- (101) face of α-cristobalite (SiO₂) bearing 4.9 single silanols (≡Si–OH) per square nanometre, reaction O-H* + SiH3(NEt2) → O-SiH3* + HNEt2 (first ligand exchange), slab area 1.63 nm² per cell: r2SCAN+rVV10 (remark: not checked against measurements) adsorption energy prior to reaction (negative values indicate binding) -0.83 eV, ΔE_rxn (separated reactants → separated products) -0.65 eV, ΔE from infinitely separated reactants to infinitely separated products for the best of the sites tested -0.72 eV, reaction energy from isolated reactants to adsorbed products (before desorption) -1.39 eV, desorption energy of the gas-phase product 0.74 eV
- bare α-Al₂O₃(11̄02) slab, ordered monolayer of the carboxylic acid C9H18O2 (R-COOH → RCOO* + H*, R = octyl, H* on a surface anion), 2-molecule cell, 2.74 molecules/nm²: BEEF-vdW on rev-vdW-DF2 geometries (remark: this kind of calculation missed its lab check; such changes were mostly too negative) work function shift ΔΦ on coating (vacuum-level step, excluding band bending) -0.93 eV
- clean (001)-oriented C54 TiSi₂ surface, surface Ti atom (bonded to 8 Si, and to O and C of the adsorbate; level with the adsorbate-free surface's top heavy atom) beside intact adsorbed Mo(CO)6, adsorbate coverage of 0.64 per nm²: r2SCAN on r2SCAN+rVV10 geometries (remark: the thin slab distorts; the surface is metastable, as it has a lower form; at best metastable, as a reacted form is lower) Ti Bader charge (ground state) 1.31 e, net Bader charge of the core-ionized titanium atom, core-hole charge included 0.91 e
- HfZrO₄ (Pc), Sc_Hf–Hᵢ complex, M_tot = 1 μ_B at q = +1, M_tot = 0 μ_B at q = 0, metastable state at q = +1: DD-r2SCAN + one-dimensional multiphonon theory with HSE06 coupling (remark: the host also self-traps holes; from an extrapolated curve; such values missed their lab check badly, and real capture can be far faster) σp(T = 300 K) for direct multiphonon capture of a hole at a defect of charge 0 1.5e-14 cm²